Sc3Zn2Ga in P-3m1, no. 164, -1.6% biaxial strain in the (0001) plane | r2SCAN | unit cell dimension a: 4.636 Å | length of lattice vector c: 5.812 Å | calculated density: 5.148 g/cc | mean distance to the closest neighbouring atom: 2.828 Å | shortest Zn–X distance (X in the first shell): 2.819 Å | largest Zn–ligand distance in the first coordination shell: 3.353 Å